HfO₂ (Pca2₁, orthorhombic), F replacing O (4-fold site), 1 of 16 replaced by DFT-LDA (remark: doubtful: it includes the strain energy of another functional's geometry) => energy of substitution 2.35 eV
Fe₂TlSnO₆ (R3, rhombohedral), Mn replacing Fe (site 2 of 2), 1 of 8 replaced by DFT (PBEsol) (remark: doubtful) => energy of substitution -0.81 eV
stannite Cu₂ZnSiTe₄, Re replacing Cu, 1 of 10 replaced by vdW-DF (remark: doubtful: it includes the strain energy of another functional's geometry) => energy of substitution 3.72 eV
Mo₃VSe₈ (P-6m2, hexagonal), Ga replacing Mo (site 2 of 2), 1 of 9 replaced by DFT-LDA (remark: doubtful: it includes the strain energy of another functional's geometry) => energy of substitution 3.94 eV